First-principles data

Hf4Fe3Ir in P4/mmm
functional: DFT-PBEsol
density ρ: 14.47 g/cm3
average nearest-neighbour interatomic distance: 2.693 angstrom
length of lattice vector a: 3.131 angstrom
lattice parameter c: 12.56 angstrom
average nearest-neighbor distance around Hf (CN = 13): 2.868 angstrom

Li4ReWS6 in R-3, 1 + 1 superlattice
functional: PET-OMat-S (machine-learned potential)
Θ_D (elastic): 436.9 K